First-principles data

Task: estimate the HISS result for Gd3ScO (space group Pm-3m, cubic) (-2.4% biaxial strain parallel to (001)) (remark: not the ground state).
Answer: calculated E_gap 0.00 eV

Task: estimate the SevenNet-l3i5 (machine-learned potential) result for Nb2Co2NiAl (space group P2/m, monoclinic).
Answer: mean atomic volume 13.4 Å³ per atom

Q: What does MACE-MPA-0 (machine-learned potential) give for ZrMoAl6 (space group P4/mmm)?
A: The formation energy per atom is -0.39 eV per atom.

Task: estimate the HISS+SOC result for VPd2Au (space group P4/mmm).
Answer: stiffness matrix element C44 65.49 GPa

Q: What does DFT (PBEsol) give for ZrTiNb4Mo6 (space group C2/m)?
A: The lowest optical-branch frequency at the BZ center (negative for an imaginary mode) is 129.3 cm^-1.

Q: What does HSE06 hybrid DFT give for Cd4PbS3Te2 (space group R3m, rhombohedral)?
A: The calculated minimum direct energy gap is 1.081 eV.

Q: What does MS2 give for Ca4H5F3 (space group P-43m, cubic)?
A: The mixing energy relative to CaF2 and CaH2 in the Fm-3m structure is 1.374 meV per atom.

Task: estimate the HSE06 hybrid DFT result for HgZn3STe3 (space group P3m1, trigonal).
Answer: mean atomic volume 28.2 Å³ per atom

Q: What does revTPSS give for IrAl3 (space group P-3m1, trigonal)?
A: The average DOS within approximately ±0.2 eV of the Fermi level is 0.410 states/eV per atom.

Q: What does PET-OMat-S+D3(BJ) (machine-learned potential) give for HfSSe (space group P3m1, trigonal) ((0001) biaxial strain, ε∥ = -2.4%, ε⊥ = 0)?
A: The lowest optical-branch frequency at the BZ center (negative for an imaginary mode) is 24.88 cm^-1.

Task: estimate the DFT (PBEsol) result for HgZn3S4 (space group R3m, rhombohedral).
Answer: formation energy per atom -0.65 eV per atom

Q: What does r2SCAN meta-GGA give for Ni2Co3Pd (space group P-6m2, hexagonal) (-1.5% biaxial strain parallel to (11-20))?
A: The net spin moment is 1.25 μB per atom.

Q: What does BLYP give for calcium zinc oxysulfide (space group P63mc, hexagonal) (remark: doubtful: it includes the strain energy of another functional's geometry)?
A: The formation energy per atom is -2.07 eV per atom.

Task: estimate the DFT (PBEsol) result for Ga5AlN2As4 (space group P3m1, trigonal).
Answer: lowest optical-branch frequency at the BZ center (negative for an imaginary mode) 39.33 cm^-1

Task: estimate the DFT (PBEsol) result for ZrVMo (space group P3m1, trigonal).
Answer: lowest optical-branch frequency at the BZ center (negative for an imaginary mode) 162.1 cm^-1, ρph(300 K) in the ab plane 47.66 μΩ cm, c-axis electron-phonon resistivity at 300 K 28.83 μΩ cm, EPC constant λ 0.963 and electron mean free path at 300 K 2.306 nm

Task: estimate the DFT (PBEsol) result for Ga5P2As2Sb (space group R3m, rhombohedral) ((10-10) biaxial strain, ε∥ = +1%, ε⊥ = 0) (remark: without LO-TO splitting).
Answer: maximum zone-center phonon frequency (no LO-TO splitting) 349 cm^-1